compound & space group & system & observed & functional & remark & calculated band-gap energy [eV] \\
\hline
Sr2Pb & Fm-3m & - & - & DFT-HSE06 & - & 0.76 \\
ZrSSe & P3m1, No. 156 & under 1.5 GPa pressure & ZrSSe (P-3m1): band gap = 1.46 eV (single crystal, n-type, approximate) & HSE06+D3(BJ) & - & 1.16 \\
Ba2MgBi2 & Cmc2_1, No. 36 & - & - & DFT-HSE06 & - & 0.91 \\
NiSnO2 & P6_3/mmc, No. 194 & - & - & PBEsol+DMFT & not the ground state & 0.47 \\